Simulation summary

ZrTi4Ir [C2/m] / rev-vdW-DF2 / DOS near EF (about ±0.2 eV) 1.158 states/eV per atom
MnAl2Ge, slab cut parallel to the (001) plane, about 8 Å thick (on the ordered crystal's own axes) / LDA / DOS near EF (about ±0.2 eV) 0.490 states/eV per atom / highest spin moment of any atom 0.000 μB
YHf2Zr3N6 (100) surface [C2/m], 6.9 Å film / HSE06 / DOS near EF (about ±0.2 eV) 0.204 states/eV per atom
dicobalt boride (100) surface [I4/mcm], 7.4 Å film / HISS / DOS near EF (about ±0.2 eV) 0.079 states/eV per atom / degree of spin polarisation around EF 98.25 % / highest spin moment of any atom 1.822 μB
Zr2Ti3N5 [Immm], (010) surface, 6.6 Å film / PBEsol (remark: doubtful) / DOS near EF (about ±0.2 eV) 0.460 states/eV per atom
TiCo8 [I4/mmm], (100) surface, 11.2 Å film / PBEsol / DOS near EF (about ±0.2 eV) 1.216 states/eV per atom / degree of spin polarisation around EF -61.88 % / highest spin moment of any atom 1.817 μB
cesium hexabromotungstate(IV) [Fm-3m], (111) surface plane, 6.1 Å film / PBEsol / DOS near EF (about ±0.2 eV) 1.388 states/eV per atom
Nb2Co3Cu (010) surface [Ama2], 12.3 Å film / r2SCAN / DOS near EF (about ±0.2 eV) 0.782 states/eV per atom / degree of spin polarisation around EF -5.87 % / highest spin moment of any atom 2.001 μB
Hf2ZrIn3, slab cut parallel to the (010) plane, about 13 Å thick ({110} on the underlying tetragonal axes), with Cd for the outermost In / PBEsol / DOS near EF (about ±0.2 eV) 0.905 states/eV per atom
Sr2Ag, slab cut parallel to the (101) plane, about 10 Å thick, with La for the outermost Sr / PBEsol / DOS near EF (about ±0.2 eV) 1.238 states/eV per atom
Nb2CoSi2 [C2/m], (010) surface, 3.7 Å film / HSE12s / DOS near EF (about ±0.2 eV) 0.506 states/eV per atom
La3Rh2In3 (010) surface [C2/m], 9.6 Å film / HSEsol / DOS near EF (about ±0.2 eV) 0.640 states/eV per atom
AlB2-type magnesium diboride (10-11) surface [P6/mmm], 12.7 Å film / r²SCAN+rVV10 / DOS near EF (about ±0.2 eV) 0.224 states/eV per atom
Ti3Pt2PdZn2Al (010) surface [Amm2], 6.4 Å film / LDA / DOS near EF (about ±0.2 eV) 1.155 states/eV per atom
SbSe [C2/m] / TM / DOS near EF (about ±0.2 eV) 0.098 states/eV per atom
Nb3SiN (110) surface [Cmcm], 12.5 Å film / r2SCAN / DOS near EF (about ±0.2 eV) 0.544 states/eV per atom